Calculated properties

DFT (r2SCAN) predicts that S on Sb's site in zinc-blende GaSb in F-43m (charge +1, Td symmetry, local vibrational mode: the only one, mostly of atoms other than the defect's S, in a phonon gap) has a higher of the kinetic energy distribution (KED) fractions for the 2 gallium atoms 2.56 Å from the defect's sulfur of 0.16, a higher of the kinetic energy distribution (KED) fractions for the 2 gallium atoms 2.55 Å from the defect's sulfur of 0.14, a lower of the kinetic energy distribution (KED) fractions for the 2 gallium atoms 2.55 Å from the defect's sulfur of 0.14 and a lower of the kinetic energy distribution (KED) fractions for the 2 gallium atoms 2.56 Å from the defect's sulfur of 0.13.

binary-encounter-Bethe (BEB) theory on Hartree-Fock orbitals with an ωB97M-V threshold gives gaseous Te(OH)(OEt) (name: ethoxo(hydroxo)tellurium) (remark: this method missed its lab check) a total electron-impact ionization cross section at the peak of 12.9 Å².

DFT (r2SCAN) gives Ni at the coincidence boundary between Rh (111) and Ti (0001) (in place of rhodium at 1.1 Å from the interface, solute coverage of one atom per 1.00 nm², 16 surface cells matched to 13, twisted by 13.9°, titanium under 1.6% and 1.6% strain) (remark: not checked against measurements; an idealized interface, with no sites tried inside the Ti; a lower structure may exist) a segregation energy from substitutional solution in bulk rhodium (negative when the solute is bound) of -0.15 eV.

r2SCAN with semicore states predicts that an O atom (bonded to 2 In and 2 Zn at 1.92 to 2.22 Å) in amorphous In-Zn-O with In:Zn = 1:2 (defect-free, melt-quenched sample 3) (remark: such values missed their lab check; a learned potential made the glass) has a ¹⁷O QCC (C_Q) of -1.49 MHz.

optB86b-vdW on r2SCAN geometries predicts that La migration by the vacancy mechanism in Ti5Si3 in P63/mcm (on Ti's site, paired with a vacancy of Ti) (remark: the same calculation in r2SCAN missed its lab check; an upper bound) has a Q at fixed vacancy concentration of 2.39 eV.

r2SCAN+rVV10 gives a Si atom (in ClH2OSi; bonded to H, O and Cl, and to O of the surface) of the adsorbed product of the step O-SiHCl2* + H2O → O-SiHCl(OH)* + HCl (earlier: SiHCl3 binds at O-H and loses Cl as HCl) on amorphous InGaZnO4 with 6.9 OH groups/nm² (0.86 nm⁻² coverage) (remark: one small patch, and a learned potential made the glass; the surface is metastable, as it has a lower form; the product may have lower forms) a d_Si-H of 1.47 Å, a d_Si-O of 1.60 Å, a d_Si-Cl of 2.12 Å, a bond length between adsorbate Si and surface O of 1.60 Å and a z coordinate relative to the highest non-hydrogen atom of the slab without adsorbate of 0.8 Å.

DFT (r2SCAN) predicts that Ir on Ge's site in diamond-cubic Ge in Fd-3m (charge -1) (remark: rough, as its electronic state depends on the k-points) has an on-site spring constant k_min of iridium in the most compliant direction of 16.6 eV/Å², an intermediate principal value of the onsite force-constant tensor Φii of the iridium atom of 16.6 eV/Å² and an on-site spring constant k_max of iridium in the direction of greatest stiffness of 21.5 eV/Å².

hybrid DFT (HSE06) predicts that silver in an interstitial position in InAl3P4 in P-43m (ordered phase of the alloy) has an Ag–P nearest-neighbour bond length for charge +1 of 2.52 Å and an Ag–P nearest-neighbour bond length for charge -1 of 2.43 Å.

ωB97M-V/SMD//B3LYP-D4 gives the third transition state in the aqueous oxidation of the Si-C bond of Si(OH)F2-CH2SiH3 (a cluster model of SiC or SiCO) by peracetic acid (3 further explicit waters, etchant at 1 mol/L, multistep oxidation; at this point: C-O forms, Si-C breaks and O-O breaks) (remark: probably too high, as this functional overestimates saddles with a long O-O bond) a Wiberg index of the scissile Si–C bond to the leaving group of 0.49, an intrinsic atomic orbital (IAO) charge on the Si center of 1.88 e and an IAO partial charge of the leaving carbon atom of -1.00 e.

RPBE ΔSCF on r2SCAN+rVV10 geometries gives a C atom (bonded to 3 H and Pt; one of 2 alike) of intact adsorbed Pt(MeCp)Me3 on pristine tungsten (110) substrate (0.88 nm⁻² coverage) (remark: its lab check passed, but had no case like this; partly dissociated, with a bond stretched by over 18%; at best metastable, as a reacted form is lower) a C 1s BE (vs. EF, one-point calibration to experiment) of 283.16 eV.

harmonic transition-state theory on rev-vdW-DF2 predicts that the surface reaction SiH2Cl2* → SiHCl2* + H* over NiSi(111) (Ni/Si termination) at an iPr-amd coverage of 1.3 per nm² (1.54 nm² cell, iPr-amd: N,N'-diisopropylacetamidinate) (remark: this method missed its lab check on clean surfaces' barriers; the saddle is mainly another motion than the bond's breaking) has a decadic logarithm of the forward rate coefficient in s⁻¹ at 200 °C of 9.6, a decadic logarithm of the forward rate coefficient in s⁻¹ at 300 °C of 9.9, a decadic logarithm of the forward rate coefficient in s⁻¹ at 400 °C of 10.2, a common logarithm of the rate constant of the back reaction in s⁻¹ per site, at 300 °C and unit coverages of 1.6 and a log10 of the reactive sticking probability at 300 °C, assuming no blocking by the layer of -1.6.

HSE06 on r2SCAN geometries predicts that an O atom (bonded to 1 In and 2 Ga; 3.31 Å from the defect) at an O vacancy holding one H (charge +1; as H on metal; the missing O was bonded to 3 Ga; nearest metals Ga at 1.8 Å, Ga at 2.0 Å, Ga at 2.5 Å, Ga at 3.4 Å and In at 3.6 Å) in amorphous In-Ga-Zn oxide (In:Ga:Zn = 1:4:1) (remark: such values missed their lab check; a learned potential made the glass) has a ¹⁷O QCC (C_Q) of 5.85 MHz.

hybrid DFT (HSE06) gives V_N near the Al0.5Ga0.5N/GaN(0001) interface, with the Al0.5Ga0.5N pseudomorphic (4.1 Å into Al0.5Ga0.5N from interface 2, N-face (000-1) GaN against Al0.5Ga0.5N, site bonded to 2 Al + 2 Ga) (remark: one site in one model; one charge is only metastable; this method missed its lab check; includes rebonding) an optical (vertical) defect level for charge -1 → 0, referenced to the valence band edge of GaN of 2.56 eV, a reorganisation energy released in charge state 0 after vertical charge transition from -1 of 0.81 eV and a ΔQ (0/-1) of 4.8 amu^½ Å.

r2SCAN on HSE06 geometries predicts that an aluminum atom occupying a zirconium lattice site neighboring a tungsten atom occupying a hafnium lattice site in HZO in Pc (polar orthorhombic phase, Hf and Zr in alternate (001) planes, charge -2, spin 3/2, about C1 symmetry, nucleus: O with 1 Hf at 2.03 Å and 2 Zr at 2.03 to 2.14 Å, 2.89 Å from the atom with the most spin) (remark: in a test radical the isotropic part was over 25% off the all-electron value) has an isotropic ¹⁷O hyperfine constant A_iso of -7.56 MHz and an axial component of the ¹⁷O hyperfine tensor, (A∥ − A_iso)/2 of -0.85 MHz.

DFT (r2SCAN) gives an O atom (bonded to 4 In; 3.21 Å from the defect) at interstitial H (charge -1; as H on metal; nearest metals In at 1.9 Å, In at 2.0 Å, In at 2.9 Å, In at 3.3 Å and In at 3.4 Å) in In2O3 in the amorphous phase (remark: not checked against measurements; a learned potential made the glass; the structure isn't a minimum in HSE06; usually not the lowest form at this charge; without the cell's charged background, about 0.2 eV higher per unit of positive charge; with the core hole its sign may differ) an O 1s XPS binding energy shift (initial-state approximation) referenced to the mean of all O sites in the defect-free film of 0.01 eV and an initial-state oxygen 1s core-electron binding energy minus that of the same atom without the defect of -0.27 eV.

hybrid DFT (HSE06) gives a hafnium atom occupying an aluminum lattice site neighboring a silicon atom occupying an aluminum lattice site in wurtzite aluminum nitride (charge +1, spin 1/2, about C1 symmetry, nucleus: Al with 4 N at 1.88 to 1.91 Å, 5.33 Å from the atom with the most spin) (remark: sensitive to the k-mesh) an e²qQ/h of ²⁷Al of 1.68 MHz, an EFG asymmetry (Vxx − Vyy)/Vzz of 0.67, a Voronoi atomic spin population ρ of 0.004 electrons, an atomic s spin population ρs (PAW sphere) of 0.002 electrons and a net p-electron spin within the atom's projector augmented-wave sphere of 0.001 electrons.

r2SCAN ΔSCF on r2SCAN+rVV10 geometries gives a surface As atom (bonded to 3 Ga, and to Al of the adsorbate; 0.2 Å below the adsorbate-free surface's top heavy atom) beside intact adsorbed AlMe2Cl on bare GaAs(110) (coverage 0.74 per nm²) (remark: its lab check passed, but had no case like this; its calibration, in a metal, may not carry over) an As 3d5/2 core ionization energy (relative to the vacuum level of the surface with no adsorbate, calibrated using one experimental peak) of 45.88 eV.

DD-r2SCAN predicts that a gold atom occupying a gallium lattice site in beta-gallium oxide in C2/m (gallium site having 6 oxygen neighbours, mean distance 2.00 Å, excess of spin-up over spin-down worth 1 μB at charge -1 and 0 μB at charge -2) (remark: it has rearranged away from the named sites; one vibration describes it poorly; such values missed their lab check) has a dimensionless Huang–Rhys coupling constant S for the defect relaxing in charge state -1 from its charge -2 geometry of 120, a ħω_eff, charge state q = -1, along the -1/-2 configuration coordinate of 13 meV, a dimensionless Huang–Rhys coupling constant S for the defect relaxing in charge state -2 from its charge -1 geometry of 130 and a ħω_eff, charge state q = -2, along the -1/-2 configuration coordinate of 13 meV.

r2SCAN+rVV10 predicts that the reaction Al(C2H5)2* + F* → Al vacancy + AlF(C2H5)2(g) at a top Al atom (originally bonded to 5 F) on α-AlF3(11-20) slab (cell area 1.39 nm²) (remark: not checked against measurements; a state may be metastable) has an etch product desorption energy of 2.93 eV.

DFT (r2SCAN) predicts that a Ge dangling bond bonded to two Si atoms and one Ge atom near the interface between SiO2 and fully relaxed Si0.75Ge0.25(001) (0.9 Å into the Si0.75Ge0.25 from interface 1, total charge 0, reaction: Ge• + HF → Ge-F + H) (remark: one path at one site in one model; not checked against measurements) has a ΔE of reaction, isolated reactants to isolated products of 0.98 eV.

DFT (r2SCAN) predicts that Ti diffusion along the Σ17 (530)[001] symmetric tilt grain boundary in bcc Mo (remark: this method missed its lab check) has a Ti_Mo–V_Mo pair migration barrier along [001] of 1.79 eV, a Ti_Mo–V_Mo pair migration barrier along [3-50] of 1.82 eV and an Em^[001] (Ti interstitial/interstitialcy) of 1.25 eV.

r2SCAN+rVV10 gives the reaction N-H* + AlMeCl2 → N-AlCl2* + CH4 (first ligand exchange) on NH2/NH-terminated β-Si3N4(0001) (6.0 and 6.0 nm⁻², respectively) (simulation cell of area 1.50 nm²) a vacuum-referenced highest occupied level of the unreacted slab of -4.24 eV, a lowest unoccupied eigenvalue of the slab prior to the step (E_vac = 0) of -0.54 eV and a change in outward dipole moment per cell from the initial surface to the transition state of -0.62 e Å.

r2SCAN+rVV10 gives a surface Zr atom (bonded to 6 O, and to N of the adsorbate; 1.5 Å below the adsorbate-free surface's top heavy atom) beside intact adsorbed SiH2(NEt2)2 on hydroxylated monoclinic ZrO2(-111) surface (4.5 bridging OH/nm²) (0.75 nm⁻² coverage) (remark: a bond of the surface opens) a minimum bond distance r_min(Zr–O) of 2.01 Å, a largest bonded Zr–O distance of 2.44 Å and a Zr–N(ads) bond length of 2.58 Å.

r2SCAN+rVV10 gives an adsorbed Re monomer on the clean (001) surface of beta-Mo2N (remark: this method missed its lab check on metal adatoms; the adatom is metastable, as it's lower once it enters or rearranges the surface; functionals disagree on its spin; the slab's magnetism may be an artefact) an E_ads (vs. isolated atom, negative = bound) of -5.119 eV.

DFT (r2SCAN) gives Cu on the Al sublattice at the Σ7 (321)[-111] symmetric tilt GB of CsCl-ordered RuAl (solute swapped for an Al atom 2.3 Å from the plane of the boundary, one per 1.00 nm² of boundary area) (remark: not checked against measurements) an energy change on moving the solute from a substitutional site in bulk RuAl to the segregation site of -0.25 eV.

HSE06 on r2SCAN+rVV10 geometries predicts that Si,C-codoped wurtzite AlN with 4.17% of the cation sites occupied by Si and 4.17% of the anion sites by C (0 GPa, one Al46Si2C2N46 quasirandom supercell, lowest of the unconstrained ferroelectric switching paths found, 48 formula units) (remark: not checked against measurements) has an energy barrier for polarization reversal of 88.8 meV per formula unit.

LAK on r2SCAN geometries gives an O atom (bonded to 2 In and 1 Ga; 2.91 Å from the defect) at interstitial H (charge -1; as H on metal; nearest metals In at 1.8 Å, In at 2.0 Å, Ga at 2.4 Å, Ga at 3.3 Å and Ga at 3.6 Å) in amorphous In-Ga-O with In:Ga = 2:1 (remark: such values missed their lab check; a learned potential made the glass; usually not the lowest form at this charge) a ¹⁷O QCC (C_Q) of 4.84 MHz.

hybrid DFT (HSE06) predicts that N on O's site near the interface of amorphous Al2O3 on amorphous InGaZnO4 (6.6 Å into the amorphous InGaZnO4 from interface 2, at a site bonded to 2 Ga + 1 In + 1 Zn) (remark: one site in one model; a metastable level; the glass itself may hold the carrier; includes a wider rearrangement of the stack; not converged with the cell's size; an unsure charge correction; its depth differs with its charge; this method missed its lab check; includes rebonding) has a ΔQ (+3/+2) of 18.0 amu^½ Å.

RPBE//rev-vdW-DF2 gives CH2CH2OH on Ru(0001) with 1.3 DMBD nm⁻² preadsorbed (1.59 nm² cell, dmbd: 2,3-dimethylbutadiene) (remark: the same calculation in rev-vdW-DF2 missed its lab check on clean surfaces) a formation energy w.r.t. CH4(g) + H2O(g) + H2(g) of 2.72 eV.

RPBE gives cobalt in Fm-3m (fully relaxed (111)[11-2] shear deformation) (remark: not checked against measurements; in PBEsol an instability sets in before the peak) an engineering shear strain γ at the ideal shear strength of 14 %.

r2SCAN with a full core hole predicts that an O atom (of a hydroxyl; neighbours Zn at 2.05 Å (which has 4 O), Zn at 2.06 Å (4 O), Zn at 2.09 Å (4 O); H at 1.005 Å; 1.0 Å from the defect) at interstitial H (charge +1; as a hydroxyl; nearest metals Zn at 2.3 Å, Zn at 2.4 Å, Zn at 2.8 Å, Zn at 2.9 Å and In at 2.9 Å) in amorphous phase of In-Ga-Zn-O with 1:3:6 cation stoichiometry (convolved with a 1 eV broadening function, energies calibrated on the observed peak of ZnO) (remark: not checked against measurements; a learned potential made the glass) has a peak absorption cross section at the oxygen K edge (1st peak out of 3) of 1.22 Mb, an O K-edge absorption cross section at the 2nd of 3 peaks of 1.63 Mb and an O K-edge absorption cross section at the 3rd of 3 peaks of 0.45 Mb.

ωB97M-V/SMD//B3LYP-D4 gives the aqueous cleavage of the Si-N bond of Si(OSiH3)(NH2)2-NHSiH3 (a cluster model of silicon oxynitride) by H2PO4⁻ (3 further explicit waters, etchant at 1 mol/L, associative path) (remark: this method missed its lab check) a ΔE_elec of the reactant complex vs. separated reactants of -48.3 kJ/mol, an electronic energy of the Si–O bond-forming first transition state with respect to the separated reactants of -34.4 kJ/mol, a ΔE_elec of the first intermediate (adduct) vs. separated reactants of -99.3 kJ/mol, an Eel(TS2, H transfer) − Eel(separated reactants) of -62.6 kJ/mol, an electronic energy of the adduct intermediate IM2 with respect to the separated reactants of -89.4 kJ/mol and a ΔEel of the Si–N bond-breaking transition state TS3 vs. separated reactants of -60.4 kJ/mol.